According to ωB97X-D3(BJ), gaseous SnCl3I (name: trichloroiodotin) has a central atom–ligand distance d(Sn–Cl) of 2.284 Å, a d(Sn–I) of 2.592 Å, an angle between two Sn–Cl bonds of 108 deg and a θ(Cl–Sn–I) of 111 deg.

According to ωB97X-D3(BJ), the gas-phase abstraction SnCl4 + H → SnCl3 + HCl has a first reactant's reacting Sn–Cl bond length of 2.28 Å, a Mayer bond order in reactant 1 of the Sn–Cl bond involved in the reaction of 1.04 and a Hirshfeld charge q_Sn in reactant 1 of 0.56 e.

According to ωB97X-D3(BJ), gaseous SnCl2Br (name: bromodichlorotin) has a central atom–ligand distance d(Sn–Cl) of 2.317 Å, a d(Sn–Br) of 2.458 Å, a θ(Br–Sn–Cl) of 108 deg and an angle between two Sn–Cl bonds of 106 deg.

At the PBE0-D3(BJ) level, gaseous SnCl3(hmds) (hmds: bis(trimethylsilyl)amido) shows a Sn-Cl bond distance, center to ligand of 2.312 Å, a Sn-N bond distance, center to ligand of 1.992 Å, an IAO partial charge of the central Sn atom of 1.35 e and an atoms-in-molecules (AIM) charge of the central Sn atom of 2.10 e.

According to ωB97X-D3(BJ), gaseous SnCl4(PH3) (name: tetrachloro(phosphine)tin) has a central atom–ligand distance d(Sn–Cl) of 2.312 Å, a d(Sn–P) of 2.766 Å, a smallest Cl–Sn–Cl bond angle of 99 deg, a widest Cl–Sn–Cl angle of 118 deg, a Cl-Sn-P bond angle (min.) of 81 deg and a ∠(Cl–Sn–P)_max of 180 deg.

According to ωB97X-D3(BJ), gaseous SnCl(NH2) (name: amidochlorotin) has a d(Sn–Cl) of 2.373 Å, a d(Sn–N) of 1.998 Å and a θ(Cl–Sn–N) of 93 deg.

According to ωB97X-D3(BJ), gaseous SnClBr3 (name: tribromochlorotin) has a d(Sn–Cl) of 2.285 Å, a central atom–ligand distance d(Sn–Br) of 2.419 Å, an angle between two Sn–Br bonds of 110 deg and a θ(Br–Sn–Cl) of 109 deg.

According to PBE0-D3(BJ), gaseous SnCl(OiPr)3 has a Sn-Cl bond distance, center to ligand of 2.326 Å, a Sn-O bond distance, center to ligand of 1.940 Å, an IAO partial charge of the central Sn atom of 1.66 e and an atoms-in-molecules (AIM) charge of the central Sn atom of 2.36 e.

At the ωB97X-D3(BJ) level, gaseous SnCl3(NHMe)⁺ (doublet, cation of: trichloro(methylamido)tin) (remark: the ion is at best metastable) shows a central atom–ligand distance d(Sn–Cl) of 2.245 Å, a d(Sn–N) of 2.158 Å, a smallest Cl–Sn–Cl bond angle of 116 deg, a widest Cl–Sn–Cl angle of 117 deg and a θ(Cl–Sn–N) of 101 deg.

At the ωB97X-D3(BJ) level, the product-side complex on the gas-phase ligand-exchange pathway from SnCl$_2$ + Zn(C$_2$H$_5$)$_2$ to Sn(C$_2$H$_5$)Cl + Zn(C$_2$H$_5$)Cl (spin singlet) shows an interatomic distance R(Sn-Cl) for the bond cleaved during the reaction of 2.59 Å, a Sn-Cl Mayer bond order (bond broken by the reaction) of 0.52, an interatomic distance R(Zn-C) for the bond cleaved during the reaction of 3.64 Å, a Zn-C Mayer bond order (bond broken by the reaction) of 0.00, a Sn–C distance (bond formed in the reaction) of 2.19 Å and a Mayer bond order of the Sn–C bond formed in the reaction of 1.01.

At the ωB97X-D3(BJ) level, the product complex of the gas-phase ligand exchange SnCl4 + AlI3 → SnCl3I + AlClI2 (singlet) shows an interatomic distance R(Sn-Cl) for the bond cleaved during the reaction of 2.98 Å, a Sn-Cl Mayer bond order (bond broken by the reaction) of 0.27, an interatomic distance R(Al-I) for the bond cleaved during the reaction of 4.42 Å, an Al-I Mayer bond order (bond broken by the reaction) of 0.00, a Sn–I distance (bond formed in the reaction) of 2.58 Å and a Mayer bond order of the Sn–I bond formed in the reaction of 1.17.

According to ωB97X-D3(BJ), gaseous SnCl3(OiPr) (name: trichloro(isopropoxo)tin) has a central atom–ligand distance d(Sn–Cl) of 2.285 Å, a d(Sn–O) of 1.921 Å, a smallest Cl–Sn–Cl bond angle of 109 deg, a widest Cl–Sn–Cl angle of 110 deg, a Cl-Sn-O bond angle (min.) of 107 deg and a ∠(Cl–Sn–O)_max of 112 deg.

According to ωB97X-D3(BJ), the bimolecular gas-phase insertion step SiCl$_2$ + SnCl$_4$ → Sn(SiCl$_3$)Cl$_3$ has a first reactant's reacting Sn–Cl bond length of 2.28 Å, a Mayer bond order in reactant 1 of the Sn–Cl bond involved in the reaction of 1.04 and a Hirshfeld charge q_Sn in reactant 1 of 0.56 e.

According to ωB97X-D3(BJ), gaseous SnCl3(StBu) (name: (tert-butanethiolato)trichlorotin) has a central atom–ligand distance d(Sn–Cl) of 2.299 Å, a d(Sn–S) of 2.331 Å, a smallest Cl–Sn–Cl bond angle of 105 deg, a widest Cl–Sn–Cl angle of 107 deg, a Cl-Sn-S bond angle (min.) of 107 deg and a ∠(Cl–Sn–S)_max of 115 deg.

According to ωB97X-D3(BJ), gaseous SnCl2(NMe3) (name: dichloro(trimethylamine)tin) has a central atom–ligand distance d(Sn–Cl) of 2.400 Å, a d(Sn–N) of 2.368 Å, an angle between two Sn–Cl bonds of 98 deg and a θ(Cl–Sn–N) of 89 deg.

According to ωB97X-D3(BJ), gaseous SnCl2(AsH3)⁺ (doublet, cation of: (arsine)dichlorotin) has a central atom–ligand distance d(Sn–Cl) of 2.284 Å, a d(Sn–As) of 2.680 Å, a θ(As–Sn–Cl) of 98 deg and an angle between two Sn–Cl bonds of 112 deg.

At the ωB97X-D3(BJ) level, gaseous SnCl(NH2)3⁺ (doublet, cation of: triamidochlorotin) shows a d(Sn–Cl) of 2.264 Å, a shortest distance from the central tin atom to a ligand nitrogen atom of 1.961 Å, a longest center-to-ligand Sn–N distance of 2.222 Å, a Cl-Sn-N bond angle (min.) of 94 deg, a ∠(Cl–Sn–N)_max of 117 deg and a smallest N–Sn–N bond angle of 97 deg.

According to ωB97X-D3(BJ), gaseous SnCl4 (name: tin tetrachloride) has a central atom–ligand distance d(Sn–Cl) of 2.275 Å, a smallest Cl–Sn–Cl bond angle of 109 deg and a widest Cl–Sn–Cl angle of 110 deg.

At the PBE0-D3(BJ) level, gaseous SnCl2(OiPr)2 shows a Sn-Cl bond distance, center to ligand of 2.315 Å, a Sn-O bond distance, center to ligand of 1.930 Å, an IAO partial charge of the central Sn atom of 1.56 e and an atoms-in-molecules (AIM) charge of the central Sn atom of 2.27 e.

According to PBE0-D3(BJ), gaseous SnCl2(C2H4) has a Sn-Cl bond distance, center to ligand of 2.394 Å, a shortest Sn-C bond in the coordination sphere of the central atom of 2.902 Å, a longest Sn-C bond length, centre to ligand of 3.003 Å, an IAO partial charge of the central Sn atom of 0.74 e and an atoms-in-molecules (AIM) charge of the central Sn atom of 1.19 e.

At the PBE0-D3(BJ) level, gaseous SnCl2(py) (py: pyridine) shows a Sn-Cl bond distance, center to ligand of 2.413 Å, a Sn-N bond distance, center to ligand of 2.356 Å, an IAO partial charge of the central Sn atom of 0.69 e and an atoms-in-molecules (AIM) charge of the central Sn atom of 1.20 e.

According to ωB97X-D3(BJ), the gas-phase reaction SnCl$_2$ + N$_2$H$_4$ → Sn(NH$_2$NH)Cl + HCl has a first reactant's reacting Sn–Cl bond length of 2.35 Å, a Mayer bond order in reactant 1 of the Sn–Cl bond involved in the reaction of 1.01, a Hirshfeld charge q_Sn in reactant 1 of 0.49 e, a R_H–N (reacting bond in reactant 2) of 1.02 Å and a Mayer bond index for the H-N bond that reacts in the second reactant of 0.99.

According to ωB97X-D3(BJ), the transition state for the gas-phase silylation reaction SnCl$_4$ + Si$_2$H$_6$ → Sn(SiH$_3$)Cl$_3$ + SiH$_3$Cl (on the singlet potential energy surface) has a d(Sn–Cl) of the breaking bond of 2.54 Å, a MBO of the breaking Sn–Cl bond of 0.56, a r_Si–Si (bond being broken) of 2.53 Å, a breaking-bond Si-Si bond order (Mayer) of 0.57, a bond-forming Sn···Si distance of 2.72 Å and a Sn–Si Mayer bond order (forming bond) of 0.50.

According to ωB97X-D3(BJ), the bimolecular gas-phase insertion step SiF$_2$ + SnCl$_4$ → Sn(SiClF$_2$)Cl$_3$ has a first reactant's reacting Sn–Cl bond length of 2.28 Å, a Mayer bond order in reactant 1 of the Sn–Cl bond involved in the reaction of 1.04 and a Hirshfeld charge q_Sn in reactant 1 of 0.56 e.